First-principles data

crystal; symmetry; system; theory; result
CaSnTeO₆; P312, no. 149; temperature: 600 K; DFT (r2SCAN); "cubic force at classical thermal amplitudes (% of harmonic) 19; 4ph percentage of the scattering rate of heat-carrying modes 7; wave-like tunneling share of κ_L in percent 6"
Rb₂YBiSe₄; P2/m, no. 10; temperature: 600 K; r2SCAN+rVV10; "lattice thermal conductivity κ_L of an individual 100 nm crystallite along the a axis 0.88 W m⁻¹ K⁻¹; lattice contribution to the thermal conductivity along b within one grain of size 100 nm 1.1 W m⁻¹ K⁻¹; c-axis lattice thermal conductivity of a single 100 nm grain 0.66 W m⁻¹ K⁻¹"
Ba₂InAlO₅; P6₃/mmc, no. 194; -; DFT (r2SCAN); formation enthalpy -2.79 eV/atom
BaAu₂Te₂; I4₁/amd, no. 141; p-type conduction; HSE06+SOC; peak τ-scaled power factor σS²/τ at 300 K under the constraint abs(S) ≥ 100 μV K⁻¹ 7.5 ×10¹⁰ W/(m K² s)
r-BS; R-3m; -; r2SCAN+rVV10; specific heat (300 K) 0.741 J/(g K)
Mg3HgTe4; P-43m; -; r2SCAN+SOC; intrinsic conductivity normalised by the relaxation time τ at 900 K 0.0017 ×10¹⁸ per Ω m s
MgAs₂O₆; P-31m, no. 162; -; DFT (r2SCAN); "per-axis rms displacement of Mg atoms from equilibrium at 0 K 0.053 angstrom; per-axis rms displacement of As atoms from equilibrium at 0 K 0.031 angstrom; per-axis rms displacement of O atoms from equilibrium at 0 K 0.049 angstrom"
Zn₂GeSe₄; I-4, no. 82; -; DFT (r2SCAN); second-order elastic constant C16 2.2 GPa